- Cu$_{2}$GeTeS$_{2}$ in Imm2, #44: DFT-HSE06 valence-band N$_{v}$*K* at the HSE06 level 1.5, smallest principal hole effective mass (HSE06) 0.21 m_e, largest principal hole effective mass (HSE06) 2.60 m_e, minimum vertical separation between the two highest valence bands near the VBM (HSE06) 0.14 eV, assured HSE06 complexity factor for holes 1.5, assured valence-band density of states effective mass at the HSE06 level 0.57 m_e
- Rh$_{2}$CuSn$_{2}$ in Pmma, #51: r²SCAN+rVV10 plasma frequency along the a axis 3.82 eV, unscreened plasma frequency along b 6.00 eV, c-axis plasma frequency 3.43 eV, ħω_p (largest principal component) 6.00 eV
- TiZnGa2 in P4/mmm, (100) surface: r²SCAN+rVV10 surface energy γ 1.69 J/m^2
- Nd2PtO4 in I4/mmm, (001) surface: DFT-r2SCAN (remark: perhaps lowered by a distortion) surface energy γ 1.19 J/m^2
- Ba$_{2}$CuGa in R3m, #160: r²SCAN+rVV10 compression modulus 15 GPa
- alpha-gallium germanium telluride, (0001)-oriented surface: r²SCAN+D4 surface energy γ 0.11 J/m^2
- Cr$_{2}$GeO$_{6}$ in P4$_{2}$/mnm, #136, neutral vacancy on the Ge sublattice ($\mathrm{V_{Ge}}$), Ge-rich: DFT-r2SCAN E$_{form}$ 7.24 eV
- Sr$_{3}$Ni$_{2}$Ga$_{3}$ in C2/m, #12: DFT-r2SCAN compression modulus 42 GPa